DFT results

At the r2SCAN level, a randomly mixed alloy of (Lu0.75Bi0.25)2Sn2O7 (Fd-3m, No. 227) shows a mixing energy of -0.4 meV/atom, an interaction parameter of -0.013 eV per shared site, a density of 8.49 g/cm³ and a volume above Vegard's law of 0.2 %.